Simulation summary

Ru(C2H5)Cp(CO)2* → Ru(CH3CH)Cp(CO)2* + H* on Ru(0001) with 3.1 co-adsorbed C2H5 per nm², 1.59 nm² surface supercell
functional: harmonic transition-state theory on rev-vdW-DF2
remark: this method missed its lab check on clean surfaces' barriers; the barrier may be too high, as the path starts above the reactants' lowest state; any barrier to entering the layer is left out; may be too fast, as any rise to the separated fragments isn't counted
decadic logarithm of the reactive sticking coefficient at 300 °C in the absence of blocking by the layer: 0.0

nitrogen substituting for oxygen near the interface of amorphous Al2O3 on amorphous InGa3Zn2O8, a-Al2O3 side, 0.7 Å from interface 1, site with 3 Al nearest neighbors
functional: HISS
remark: one site in one model; includes a wider rearrangement of the stack; not converged with the cell's size; the same calculation in HSE06 missed its lab check
defect effective U parameter centered on charge state +1: 0.81 eV
defect effective U parameter centered on charge state 0: 0.30 eV

amorphous In-Ga-Zn oxide (In:Ga:Zn = 2:1:2), In atom (bonded to 6 O; 3.72 Å from the defect) at an O vacancy (charge 0; the missing O was bonded to 2 In and 1 Ga; nearest metals In at 1.5 Å, In at 2.0 Å, Ga at 2.1 Å, Ga at 3.2 Å and Zn at 3.4 Å)
functional: DFT (r2SCAN)
remark: not checked against measurements; a learned potential made the glass; with the core hole its sign may differ
initial-state In 1s binding energy relative to the average for indium in the defect-free film: -0.04 eV
defect-induced initial-state shift in the In 1s binding energy of the same atom: 0.12 eV

SiO2(101) (α-cristobalite, 4.9 single silanols/nm²), gain peak (mostly the bend of OH bonded to Al and Si) in the infrared difference spectrum (after less before, reacting groups only, field normal to the surface, 20 cm-1 line width) of the step O-SiMe3* + Al2Me6 → O-Al2Me5* + SiMe4 (earlier: SiMe3(NMe2) binds at O-H and loses NMe2 as HNMe2), 1.6 nm² supercell
functional: r2SCAN+rVV10
remark: not checked against measurements; the product may have lower forms
IR intensity increase ΔI per cell, as one line of the same peak height: 29 km/mol

amorphous In-Ga oxide (In:Ga = 1:5), O atom (neighbours Ga at 1.87 Å (which has 4 O), Ga at 1.90 Å (5 O), Ga at 2.15 Å (3 O); 3.08 Å from the defect) at an O vacancy holding one H (charge -1; as H on metal; the missing O was bonded to 3 Ga; nearest metals Ga at 1.8 Å, Ga at 1.8 Å, Ga at 2.0 Å, Ga at 3.3 Å and Ga at 3.6 Å)
functional: LAK on r2SCAN geometries
remark: such values missed their lab check; a learned potential made the glass; metals trap two of the electrons, and in HSE06 such forms are almost never as stable as charge +1
C_Q(¹⁷O): 5.88 MHz
asymmetry η_Q of the quadrupole coupling tensor: 0.18

AlNTi2 [P63/mmc, #194], Cl_i diffusion, highest saddle for in-plane diffusion in (001), Cl coordinated by 3 Al, 3 Ti and 1 N
functional: DFT (r2SCAN)
Bader charge on Cl: -1.46 e
V_Bader(Cl): 18.1 Å³

O4SiZr [I41/amd, #141], boron interstitial
functional: DD-RSH-CAM
remark: a lower state may be missing; this method missed its lab check
charge-state transition level (3+/+) referenced to the VBM: 5.56 eV
charge-state transition level (3+/+) under the CBM: 2.43 eV
charge-state transition level (+/−) referenced to the VBM: 6.11 eV
charge-state transition level (+/−) under the CBM: 1.89 eV
charge-state transition level (−/3−) referenced to the VBM: 6.75 eV
charge-state transition level (−/3−) under the CBM: 1.25 eV

wurtzite GaN, calcium at the gallium position complexed with silicon at the gallium position, charge 0, atom: N with 1 Si at 1.72 Å, 2 Ga at 1.95 to 1.96 Å and 1 Ca at 2.26 Å, 1.7 Å from the defect
functional: r2SCAN ΔSCF
remark: such values missed their lab check
N 1s core-level shift relative to the perfect crystal: -0.31 eV
initial-state component of the nitrogen 1s XPS chemical shift, referenced to the defect-free host: -0.60 eV
ΔE_B(N 1s) due to final-state effects (vs. the pristine host): 0.29 eV

outward diffusion of Cl at the Rh(110) surface, 1.6 Cl atoms/nm², from its most stable site 2.15 to 4.3 Å deep to that on the surface
functional: rev-vdW-DF2
remark: not checked against measurements; metastable, as a structure with a displaced host atom lies over 1 eV lower; a lower route may have been missed
ZPE-uncorrected overall barrier: 0.25 eV
change in the energy barrier on including zero-point energy: -0.03 eV
attempt frequency at 300 °C: 8e+12 s⁻¹

amorphous mixed oxide of indium, gallium and zinc in the atomic proportions 3:2:1, Ga atom (with a share of the trapped electrons; neighbours O at 1.89, 1.93 and 1.93 Å; nearest metal Zn at 2.51 Å; 1.71 Å from the defect) at an O vacancy (charge 0; the missing O was bonded to 1 Ga and 3 Zn; nearest metals Zn at 1.6 Å, Ga at 1.7 Å, Zn at 2.3 Å, Zn at 2.5 Å and In at 3.2 Å)
functional: DFT (r2SCAN)
remark: a learned potential made the glass
excess s-electron population in the atomic sphere over that of the same atom in the absence of the defect: 0.11

4H-CSi, carbon-on-silicon antisite defect complexed with chlorine at the carbon position, lowest-energy configuration for each charge state
functional: DD-r2SCAN
remark: not checked against measurements
relaxation volume in charge state +1 with the Fermi level at the valence band maximum: 1.5 Å³
defect relaxation volume in charge state +1 at E_F = E_CBM: 2.0 Å³
biaxial strain coefficient of the formation energy ((001) plane, tensile strain positive) in charge state +1, Fermi energy at the valence-band maximum: -132 meV/%
lowest slope of formation energy vs. tensile strain among defect orientations, uniaxial stress along [100], charge +1, Fermi level at the valence band maximum: -96 meV/%
max. dE_f/dε over orientations (uniaxial stress ∥ [100], tensile ε > 0, q = +1, E_F = E_VBM): 35 meV/%

the reaction Co(CO)3* → Co(CO)2* + CO* on Si-terminated CoSi2(111) precovered with 2.7 Co per nm², 1.12 nm² cell
functional: harmonic transition-state theory on RPBE//rev-vdW-DF2
lg(k_fwd/s⁻¹) at 200 °C: 11.3
lg(k_fwd/s⁻¹) at 300 °C: 11.6
lg(k_fwd/s⁻¹) at 400 °C: 11.8

bare Ir(111) surface, C atom (in C5H4; bonded to H and 2 C, and to Ir of the surface; C-C 1.48 to 1.49 Å, C-surface Ir 2.08 Å; one of 2 alike) of the adsorbed product of the step C5H5* → C5H4* + H* (earlier: Cp is adsorbed alone), 0.98 nm⁻² coverage
functional: r2SCAN+rVV10
remark: the product may have lower forms
r(C-H): 1.08 angstrom
Δz above the uppermost heavy atom of the adsorbate-free surface: 2.0 angstrom

gas-phase dissociative ionization e⁻ + Se(NH2)(NHtBu) → Se(NHtBu)⁺ + NH2 + 2 e⁻
functional: B2GP-PLYP-D3(BJ)//ωB97X-D3(BJ)
remark: not checked against measurements
0 K thermochemical limit for the reaction: 9.80 eV

Si2Zr [Cmcm, #63], chlorine trapped by the silicon vacancy, energetically preferred Si site, 10 Si and 4 Zr in the coordination shell of Cl
functional: DFT (r2SCAN)
remark: rough, from a coarse k-mesh
V_rel: 8.7 Å³

Zn at the coincidence interface of Rh(111) with Si-terminated 3C-SiC(111), one solute atom per 0.75 nm², matched at 4:3 surface cells, rotated by 30°, SiC strained by 0.7% and 0.7%
functional: RPBE
remark: the same calculation in r2SCAN missed its lab check; an idealized interface, with no sites tried inside the SiC; the conductor would break within itself first
solute-induced change in the work of separation per solute atom in the Rice-Wang model, solute on the Rh side after fracture (negative = embrittling): -0.40 eV

amorphous gallium-zinc oxide (1:5 Ga:Zn), Ga atom (bonded to 4 O; 3.84 Å from the defect) at interstitial H (charge -1; as a hydroxyl; nearest metals Ga at 2.4 Å, Zn at 2.4 Å, Zn at 2.8 Å, Zn at 3.0 Å and Zn at 3.1 Å)
functional: DFT (r2SCAN)
remark: such values missed their lab check; a learned potential made the glass; metals trap two of the electrons, and in HSE06 such forms are almost never as stable as charge +1; includes a lasting rearrangement of the glass
C_Q(⁷¹Ga): 20.5 MHz
asymmetry η_Q of the quadrupole coupling tensor: 0.67

HfO2 [Pca21, #29], scandium at the hafnium position complexed with titanium at the hafnium position, charge 0, spin 1/2, about C1 symmetry, nucleus: O with 3 Hf at 2.02 to 2.20 Å, 2.59 Å from the atom with the most spin
functional: hybrid DFT (HSE06)
remark: a lower, rearranged state exists; the electron may be partly the host's own
¹⁷O principal hyperfine coupling constant (smallest in magnitude): -0.64 MHz
oxygen-17 hyperfine interaction tensor eigenvalue with the middle absolute value: -0.84 MHz
¹⁷O principal hyperfine coupling constant (largest in magnitude): -35.8 MHz
core-polarization contribution to the ¹⁷O isotropic hyperfine coupling constant: 9.72 MHz

wurtzite BeO [P63mc], As on O's site, neutral, 1 unpaired electron, 1e20 defects/cm³, averaged over directions
functional: HSE06 (partly with r2SCAN force constants) + T-matrix and Boltzmann transport
remark: the same calculation in r2SCAN missed its lab check; leaves out scattering by the defect's spin or reorientation; from a small supercell, whose images affect the defect strongly
LTC at 300 K with a 20 nm boundary MFP: 39.1 W/mK
LTC at 300 K with a 100 nm boundary MFP: 72.8 W/mK
LTC at 300 K with a 1000 nm boundary MFP: 102 W/mK

Sc-substituted m-phase ZrO2 (P21/c) with a Sc cation fraction of 12.5% and a compensating O-vacancy fraction of 3.12%, in-plane lattice fixed to the polar phase's (001) plane at +2% biaxial strain, most stable orientation of this phase, one Zr28Sc4O62 special quasirandom structure
functional: DFT-LDA
remark: not checked against measurements; the polar phase is strongly distorted
energy relative to the polar orthorhombic Pca2_1 film: -60.1 meV per formula unit

(10-10) surface of AlN with one NH2 group bonded to each outermost aluminum and one hydrogen atom to each outermost nitrogen, band of the Al-N stretch of NH2 bonded to Al (one mode per cell) at the reacting site after the step N-H* + SiMe3(NMe2) → N-SiMe3* + HNMe2, 0.9 nm² supercell
functional: r2SCAN+rVV10
remark: the product may have lower forms
harmonic vibrational frequency: 732 1/cm
ν̃_harm with H replaced by ²H: 704 1/cm

HfO4Zr [Pc, #7], tantalum at the hafnium position complexed with the oxygen self-interstitial, -1 charge state, polar o-phase, Hf and Zr ordered on alternate (001) planes
functional: DFT (r2SCAN)
remark: such values missed their lab check
initial-state O 1s core-level binding energy shift relative to the pristine crystal for an atom 5.3 Å from the defect center: -0.29 eV
initial-state O 1s core-level binding energy shift relative to the pristine crystal for an atom 6.0 Å from the defect center: -0.24 eV

TS for inward diffusion of B at Si-terminated NiSi2(111), between the most stable absorbed states of B at depths ≤ 2.58 Å and 2.58–5.16 Å, at 2.0 atoms/nm²
functional: rev-vdW-DF2
remark: the saddle leads to a state with a displaced host atom
Δz of B from the topmost clean-surface atoms (positive outward): -2.83 angstrom
shortest d(B–Si): 1.89 angstrom
shortest d(B–Ni): 2.06 angstrom
B Bader charge: -1.18 e

gas-phase proton-transfer reaction WF3I3 + HI → WF2I4 + HF
functional: CCSD(T)//ωB97X-D3(BJ)
remark: the same calculation in ωB97M-V missed its lab check on activation energies; its basis overbinds saddles with such heavy atoms, so the barrier is probably too low
enthalpy of the singlet transition state relative to the separated reactants at 298 K: 72.2 kJ/mol

bare Pt(111) surface, surface Pt atom (bonded to 9 Pt, and to N of the adsorbate; 0.2 Å above the adsorbate-free surface's top heavy atom; one of 2 alike) beside intact adsorbed SiMe2(NMe2)2, 0.94 nm⁻² coverage
functional: r2SCAN ΔSCF on r2SCAN+rVV10 geometries
remark: its lab check passed, but had no case like this
Pt 4f7/2 BE (vs. E_F, one-point calibration to experiment): 71.12 eV
Pt 4f7/2 chemical shift referenced to the substrate's own Pt 4f7/2 line: 0.06 eV
Pt 4f7/2 core-level shift excluding final-state screening, relative to the same line of the substrate: 0.05 eV
Pt 4f7/2 core-level shift from the substrate line (final-state part only): 0.01 eV

β-Si3N4(0001) surface with 6.0 NH2/nm² and 6.0 NH/nm², reaction Ta-N-H* + AlMe3 → Ta-N-AlMe2* + CH4 (next cycle's ligand exchange; following N-H* + TaCl5 → N-TaCl4* + HCl and then N-TaCl4* + NH3 → N-TaCl3(NH2)* + HCl and then N-TaCl3(NH2)* + NH3 → N-TaCl2(NH2)2* + HCl and then N-TaCl2(NH2)2* + NH3 → N-TaCl(NH2)3* + HCl and then N-TaCl(NH2)3* + NH3 → N-Ta(NH2)4* + HCl; the grafted Ta is bonded to one NH of the surface), 1.50 nm² surface cell
functional: rev-vdW-DF2//r2SCAN+rVV10
remark: r2SCAN+rVV10 missed its lab check on barriers
highest minimum-to-saddle barrier: 1.15 eV
relative energy of the TS (separated reactants = 0): -0.37 eV
transition-state energy relative to the adsorbed products: 1.85 eV

Li/Ta co-doped rocksalt AlN with 16.7% Li and 16.7% Ta on the cation sites, relaxed lattice parameters and positions (zero stress), one Al32Li8Ta8N48 SQS, no configurational averaging
functional: r2SCAN+rVV10
remark: not checked against measurements
a: 4.137 angstrom

aqueous-phase reaction in which the HO2⁻ anion oxidizes the Si-H bond of a SiH(SiH3)2-H cluster used to model silicon, multi-step oxidation in 1 M etchant, no added explicit water molecules
functional: r2SCAN-D4/SMD//B3LYP-D4
remark: this method missed its lab check; the change with temperature is unreliable; with so few waters the barrier may be far off
common logarithm of the transition-state theory (TST) rate per bond per second in 1 molar etchant at 80 °C: 8.7

cation-codoped polar orthorhombic HfO2 containing Si (6.25% of cation sites) and Ti (6.25% of cation sites), stress-free, one Hf28Si2Ti2O64 SQS, monodomain, 1 = long axis, 3 = polarization direction with fluorite as the nonpolar reference
functional: DFT (r2SCAN)
remark: not checked against measurements; the polar phase is strongly distorted
stiffness coefficient C44: 79 GPa
stiffness coefficient C55: 25 GPa
stiffness coefficient C66: 77 GPa

Ag interstitial in a-La2O3, total cell charge +1, mean over cells of the lowest-energy site
functional: DFT (r2SCAN)
remark: a learned potential made the glass
Bader charge on the Ag atom: 0.45 e
total spin magnetic moment: 0.0 μ_B

antiparallel bilayer of GaSe-type AlS on PtS2 sliding from AbC AccA to AbC BaaB stacking, registry given bottom first, anions in caps, strained to a shared lattice constant a
functional: DFT-LDA
remark: not checked against measurements
peak interlayer shear stress out of AbC AccA stacking: 484 MPa

amorphous HfO2 film on amorphous InGa3Zn2O8, Ga atom (bonded to 3 O at 1.80 to 1.95 Å and 1 N at 1.92 Å; bonded to the added N; 1.9 Å into the amorphous InGa3Zn2O8 from the interface) at an O vacancy with 2 N in place of 2 O beside it (charge +6; 0.5 Å into the amorphous InGa3Zn2O8 from the interface) in a stack
functional: PBEsol ΔSCF on HSE06 geometries
remark: atoms' shifts narrowly missed their lab check; one small model of the interface; includes a wider rearrangement of the stack; an unsure alignment; atoms move off their sites; the defect has rebonded away from its first site
ΔBE (Ga 2p, same atom, with defect minus without): 1.16 eV
Ga 2p core-level shift in the initial-state approximation, with respect to the same atom in the absence of the defect: 1.32 eV
screening part of the defect-induced Ga 2p core-level shift (same atom, with vs. without the defect): -0.16 eV